monoclinic Ge2Te3 (C2, #5), carriers: holes, per-atom: 0.1; r²SCAN; r2SCAN Tc for p-type doping of 0.1 holes per atom 3.0 K; r2SCAN superconducting transition temperature from anisotropic theory with 0.1 holes per atom 3.1 K; e-ph coupling parameter for 0.1 doped holes per atom using the r²SCAN functional 0.97; logarithmic average phonon frequency ω_log at 0.1 holes per atom in r2SCAN 4.0 meV
orthorhombic SnSe (Cmc21, #36), carriers: holes, per-atom: 0.1; r²SCAN (remark: the doped crystal may be unstable); r2SCAN Tc for p-type doping of 0.1 holes per atom 5.1 K; r2SCAN superconducting transition temperature from anisotropic theory with 0.1 holes per atom 5.1 K; e-ph coupling parameter for 0.1 doped holes per atom using the r²SCAN functional 1.06; logarithmic average phonon frequency ω_log at 0.1 holes per atom in r2SCAN 5.6 meV
CdZnSiTe4 (I-4), carriers: holes, per-atom: 0.1; r²SCAN; r2SCAN Tc for p-type doping of 0.1 holes per atom 2.7 K; r2SCAN superconducting transition temperature from anisotropic theory with 0.1 holes per atom 3.0 K; e-ph coupling parameter for 0.1 doped holes per atom using the r²SCAN functional 0.69; logarithmic average phonon frequency ω_log at 0.1 holes per atom in r2SCAN 7.8 meV
α-AgGaO2 (R-3m, #166), carriers: holes, per-atom: 0.1; r²SCAN; r2SCAN Tc for p-type doping of 0.1 holes per atom 0.0 K; r2SCAN superconducting transition temperature from anisotropic theory with 0.1 holes per atom 0.0 K; e-ph coupling parameter for 0.1 doped holes per atom using the r²SCAN functional 0.21; logarithmic average phonon frequency ω_log at 0.1 holes per atom in r2SCAN 29.4 meV
tetragonal MgZnGe2P4 (I-4, #82), carriers: holes, per-atom: 0.1; r²SCAN; r2SCAN Tc for p-type doping of 0.1 holes per atom 2.8 K; r2SCAN superconducting transition temperature from anisotropic theory with 0.1 holes per atom 3.2 K; e-ph coupling parameter for 0.1 doped holes per atom using the r²SCAN functional 0.54; logarithmic average phonon frequency ω_log at 0.1 holes per atom in r2SCAN 17.8 meV
AlTe (R3m), carriers: holes, per-atom: 0.1; r²SCAN; r2SCAN Tc for p-type doping of 0.1 holes per atom 0.4 K; r2SCAN superconducting transition temperature from anisotropic theory with 0.1 holes per atom 0.5 K; e-ph coupling parameter for 0.1 doped holes per atom using the r²SCAN functional 0.40; logarithmic average phonon frequency ω_log at 0.1 holes per atom in r2SCAN 9.3 meV
hexagonal LiSm3SiSe4S3 (P63, #173), carriers: holes, per-atom: 0.1; r²SCAN; r2SCAN Tc for p-type doping of 0.1 holes per atom 1.2 K; r2SCAN superconducting transition temperature from anisotropic theory with 0.1 holes per atom 1.3 K; e-ph coupling parameter for 0.1 doped holes per atom using the r²SCAN functional 0.46; logarithmic average phonon frequency ω_log at 0.1 holes per atom in r2SCAN 14.1 meV
tetragonal AgGaGeSiP4 (I-4, #82), carriers: holes, per-atom: 0.1; r²SCAN; r2SCAN Tc for p-type doping of 0.1 holes per atom 1.8 K; r2SCAN superconducting transition temperature from anisotropic theory with 0.1 holes per atom 1.9 K; e-ph coupling parameter for 0.1 doped holes per atom using the r²SCAN functional 0.51; logarithmic average phonon frequency ω_log at 0.1 holes per atom in r2SCAN 14.6 meV
Si13Se2 (P-4m2), carriers: holes, per-atom: 0.1; r²SCAN; r2SCAN Tc for p-type doping of 0.1 holes per atom 0.0 K; r2SCAN superconducting transition temperature from anisotropic theory with 0.1 holes per atom 0.0 K; e-ph coupling parameter for 0.1 doped holes per atom using the r²SCAN functional 0.29; logarithmic average phonon frequency ω_log at 0.1 holes per atom in r2SCAN 18.5 meV